Computed values

Calculations on Fe3Al2Pb (P-6m2) with HSE yield an electronic DOS in a window of about ±0.2 eV centered on the Fermi energy of 0.269 states/eV per atom, a spin polarization P close to the Fermi level of -17.66 % and a max. atomic spin moment ms of 2.815 Bohr magnetons.
Calculations on Al₄Ga₃Ca (P4/mmm) with vdW-DF-cx yield an electronic DOS in a window of about ±0.2 eV centered on the Fermi energy of 0.292 states/eV per atom.
Calculations on Sn₄AgPd (P4/mmm) with r²SCAN yield an electronic DOS in a window of about ±0.2 eV centered on the Fermi energy of 0.388 states/eV per atom, a polarization-averaged intraband plasma energy of 6.594 eV, a basal-plane Drude plasma energy ħω_p of 6.301 eV, a c-axis unscreened plasma energy of 7.145 eV, a direction-averaged ρλ of 12.07 10⁻¹⁶ Ω m² and a ρ0λ within the basal plane of 12.94 10⁻¹⁶ Ω m².
Calculations on PbZnCu₂S₂Se₂ (Fmm2) with r²SCAN+SOC yield an electronic DOS in a window of about ±0.2 eV centered on the Fermi energy of 0.261 states/eV per atom.
With HSE, we obtain for C54 TiSi2 (Fddd) (-3.6% biaxial strain in the (001) plane, other dimensions held) an electronic DOS in a window of about ±0.2 eV centered on the Fermi energy of 0.280 states/eV per atom, a strain energy of 45.89 meV atom⁻¹ and a mean in-plane stress (negative in compression) of -16.43 GPa.
Calculations on InZnY₂ (P4/mmm) (+2.4% [001] uniaxial strain) with MS0 yield an electronic DOS in a window of about ±0.2 eV centered on the Fermi energy of 0.688 states/eV per atom, a mean magnitude of the group velocity on the Fermi surface of 3.645 10⁵ m/s, a strain energy of 2.370 meV atom⁻¹ and a σ_uniaxial (tensile > 0) of 1.417 GPa.
With DFT-LDA, we obtain for Au₂Ca (Imma) an electronic DOS in a window of about ±0.2 eV centered on the Fermi energy of 0.317 states/eV per atom.
Calculations on Ti₆N (P3̄1m) ((0001) plane strained biaxially by +0.5%) with WC yield an electronic DOS in a window of about ±0.2 eV centered on the Fermi energy of 0.907 states/eV per atom.